First-principles data

H interstitial in a stack of amorphous ZrO₂ between two TiN(001) electrodes with 5.2 more O per nm², 2.7 Å inside the electrode from interface 1, 8.6×10¹³ per cm² by LAK (remark: one site in one model; not checked against measurements) -> formation energy at the electrode's Fermi level (against H2 molecules) 2.55 eV